DFT results

[r2SCAN ΔSCF on r2SCAN+rVV10 geometries] adsorbate-free Ru(0001), Si atom (in C6H18N3Si; bonded to 3 N, and to Ru of the surface) of reacted SiH(NMe2)3 (split into C6H18N3Si (on Ru) and H (on Ru)), surface coverage 0.99 nm⁻² (remark: its lab check passed, but had no case like this; other products may be lower): Si 2p3/2 core-level binding energy relative to E_F (calibrated against one experimental peak) = 100.70 eV
[r2SCAN ΔSCF on r2SCAN+rVV10 geometries] amorphous HfO2 bearing 6.7 OH groups per square nanometer, Si atom (bonded to 3 H and N) of intact adsorbed SiH3(NiPr2), surface coverage 0.84 nm⁻² (remark: its lab check passed, but had no case like this; one small patch, and a learned potential made the glass): silicon 2p3/2 ionisation energy referred to the adsorbate-free surface's vacuum level after calibration against a single measured line = 105.65 eV
[PBEsol ΔSCF on r2SCAN+rVV10 geometries] adsorbate-free Mo(110), Si atom (bonded to 3 C and Cl) of intact adsorbed SiMe3Cl, surface coverage 0.89 nm⁻² (remark: its lab check passed, but had no case like this; at best metastable, as a reacted form is lower): Si 2p3/2 core-level binding energy relative to E_F (calibrated against one experimental peak) = 101.40 eV
[r2SCAN ΔSCF on r2SCAN+rVV10 geometries] bare Rh(111), Si atom (bonded to 2 N and 2 C) of intact adsorbed SiMe2(NMe2)2, coverage 1.01 per nm² (remark: its lab check passed, but had no case like this; the hole is probably overscreened in this small cell): Si 2p3/2 core-level binding energy relative to E_F (calibrated against one experimental peak) = 101.88 eV
[PBEsol ΔSCF on r2SCAN+rVV10 geometries] bare NiSi(010), in the setting Pnma, whose b is the shortest axis, surface Si atom (bonded to 4 Ni, and to O of the adsorbate; 0.2 Å above the adsorbate-free surface's top heavy atom) beside intact adsorbed Co(CO)3(NO), coverage 0.89 per nm² (remark: its lab check passed, but had no case like this; the thin slab distorts; the surface is metastable, as it has a lower form; partly dissociated, with a bond stretched by over 18%; a bond of the surface opens): Si 2p3/2 core-level binding energy relative to E_F (calibrated against one experimental peak) = 100.13 eV, Si 2p3/2 binding energy shift relative to the substrate peak = 0.37 eV
[PBEsol ΔSCF on r2SCAN+rVV10 geometries] dried amorphous SiO2, with strained, exposed Si and 1.4 free OH per nm², surface Si atom (bonded to 3 O, and to S of the adsorbate; 1.0 Å below the adsorbate-free surface's top heavy atom) beside reacted EtSH (split into C2H5S (on Si) and H (on O)), coverage 0.69 per nm² (remark: its lab check passed, but had no case like this; one small patch, and a learned potential made the glass; the surface is metastable, as it has a lower form; other products may be lower): silicon 2p3/2 ionisation energy referred to the adsorbate-free surface's vacuum level after calibration against a single measured line = 108.23 eV, Si 2p3/2 binding energy shift relative to the substrate peak = -0.34 eV
[r2SCAN ΔSCF on r2SCAN+rVV10 geometries] adsorbate-free (111) surface of CoSi2 with Si/Co/Si as its top three atomic layers, surface Si atom (bonded to 3 Co and 3 Si, and to Cl of the adsorbate; level with the adsorbate-free surface's top heavy atom; one of 2 alike) beside reacted BCl3 (split into BCl2 (on Co and Si) and Cl (on Co and Si)), surface coverage 0.91 nm⁻² (remark: its lab check passed, but had no case like this; other products may be lower): Si 2p3/2 core-level binding energy relative to E_F (calibrated against one experimental peak) = 99.31 eV, Si 2p3/2 binding energy shift relative to the substrate peak = -0.08 eV, Si 2p3/2 XPS shift due to initial-state effects, measured from the substrate's own peak = 0.17 eV, final-state (screening) contribution to the Si 2p3/2 binding energy shift from the substrate line = -0.25 eV
[r2SCAN ΔSCF on r2SCAN+rVV10 geometries] bare (0001)-oriented β-Si3N4 surface, surface Si atom (bonded to 3 N, and to N of the adsorbate; 0.3 Å below the adsorbate-free surface's top heavy atom) beside intact adsorbed pyridine, surface coverage 0.67 nm⁻² (remark: its lab check passed, but had no case like this; the surface is metastable, as it has a lower form): silicon 2p3/2 ionisation energy referred to the adsorbate-free surface's vacuum level after calibration against a single measured line = 107.34 eV, Si 2p3/2 binding energy shift relative to the substrate peak = 0.53 eV, Si 2p3/2 XPS shift due to initial-state effects, measured from the substrate's own peak = 0.53 eV, final-state (screening) contribution to the Si 2p3/2 binding energy shift from the substrate line = 0.00 eV
[HSE06 ΔSCF on r2SCAN+rVV10 geometries] Si(100)-p(2×2) (clean, buckled dimers), surface Si atom (bonded to 3 Si, and to Si of the adsorbate; 0.3 Å below the adsorbate-free surface's top heavy atom) beside reacted SiHCl3 (split into Cl2HSi (on Si) and Cl (on Si)), surface coverage 0.85 nm⁻² (remark: its lab check passed, but had no case like this; other products may be lower): silicon 2p3/2 ionisation energy referred to the adsorbate-free surface's vacuum level after calibration against a single measured line = 104.54 eV, Si 2p3/2 binding energy shift relative to the substrate peak = 0.24 eV
[PBEsol ΔSCF on r2SCAN+rVV10 geometries] amorphous Si2N2O with 1.7 NH2, 3.4 OH and 3.4 NH per nm², surface Si atom (bonded to O and 2 N, and to O of the adsorbate; 2.1 Å below the adsorbate-free surface's top heavy atom) beside reacted MeCHO (turned into C2H6NO (with NH2 from the slab, on Si)), coverage 0.85 per nm² (remark: its lab check passed, but had no case like this; one small patch, and a learned potential made the glass; the surface is metastable, as it has a lower form; other products may be lower): silicon 2p3/2 ionisation energy referred to the adsorbate-free surface's vacuum level after calibration against a single measured line = 107.04 eV, Si 2p3/2 binding energy shift relative to the substrate peak = 0.58 eV
[r2SCAN ΔSCF on r2SCAN+rVV10 geometries] bare Ir(111), Si atom (in H3NSi3; bonded to H and N, and to 2 Ir of the surface; one of 2 alike) of reacted trisilylamine (split into H3NSi3 (on Ir) and 6 × H (on Ir)), coverage 0.98 per nm² (remark: its lab check passed, but had no case like this; other products may be lower): Si 2p3/2 core-level binding energy relative to E_F (calibrated against one experimental peak) = 100.19 eV
[HSE06 ΔSCF on r2SCAN+rVV10 geometries] clean surface of InGaZnO4 in the amorphous phase, Si atom (bonded to 3 C and Cl) of intact adsorbed SiMe3Cl, surface coverage 0.86 nm⁻² (remark: its lab check passed, but had no case like this; one small patch, and a learned potential made the glass; at best metastable, as a reacted form is lower): silicon 2p3/2 ionisation energy referred to the adsorbate-free surface's vacuum level after calibration against a single measured line = 107.57 eV
[r2SCAN ΔSCF on r2SCAN+rVV10 geometries] amorphous Al2O3 bearing 7.2 OH groups per square nanometer, Si atom (bonded to N and 3 C) of intact adsorbed SiMe3(NMe2), surface coverage 0.90 nm⁻² (remark: its lab check passed, but had no case like this; one small patch, and a learned potential made the glass; the surface is metastable, as it has a lower form): silicon 2p3/2 ionisation energy referred to the adsorbate-free surface's vacuum level after calibration against a single measured line = 106.32 eV
[r2SCAN ΔSCF on r2SCAN+rVV10 geometries] bare C54-TiSi2(001), surface Si atom (bonded to Si and 4 Ti, and to Ti of the adsorbate; 0.2 Å below the adsorbate-free surface's top heavy atom; one of 2 alike) beside reacted TiCl4 (split into Cl3Ti (on Si and Ti) and Cl (on Ti)), coverage 0.64 per nm² (remark: its lab check passed, but had no case like this; the thin slab distorts; the surface is metastable, as it has a lower form; other products may be lower): Si 2p3/2 core-level binding energy relative to E_F (calibrated against one experimental peak) = 98.89 eV, Si 2p3/2 binding energy shift relative to the substrate peak = -0.08 eV, Si 2p3/2 XPS shift due to initial-state effects, measured from the substrate's own peak = -0.10 eV, final-state (screening) contribution to the Si 2p3/2 binding energy shift from the substrate line = 0.02 eV
[PBEsol ΔSCF on r2SCAN+rVV10 geometries] uncovered, distorted (100) face of TaN in its cubic phase, Si atom (bonded to 4 H, and to N of the surface) of intact adsorbed SiH4, surface coverage 0.65 nm⁻² (remark: its lab check passed, but had no case like this; the thin slab distorts; the surface is metastable, as it has a lower form; the slab is probably too thin, so it may be 0.4 eV off; at best metastable, as a reacted form is lower): Si 2p3/2 core-level binding energy relative to E_F (calibrated against one experimental peak) = 101.38 eV
[PBEsol ΔSCF on r2SCAN+rVV10 geometries] clean (110) surface of RuAl, Si atom (in SiH; bonded to H, and to 2 Ru of the surface; one of 2 alike) of reacted Si2H6 (split into 2 × SiH (on Ru) and 4 × H (on Ru)), surface coverage 1.00 nm⁻² (remark: its lab check passed, but had no case like this; other products may be lower): Si 2p3/2 core-level binding energy relative to E_F (calibrated against one experimental peak) = 99.30 eV
[HSE06 ΔSCF on r2SCAN+rVV10 geometries] Si0.5Ge0.5(100)-(2×1), with one H on each dimer atom, surface Si atom (bonded to H and 2 Ge, and to O of the adsorbate; 0.3 Å above the adsorbate-free surface's top heavy atom) beside reacted N2O (split into N2 (with no bond to the surface) and O (on Si)), coverage 0.82 per nm² (remark: one random arrangement of the alloy; other products may be lower): silicon 2p3/2 ionisation energy referred to the adsorbate-free surface's vacuum level after calibration against a single measured line = 105.06 eV, Si 2p3/2 binding energy shift relative to the substrate peak = 1.06 eV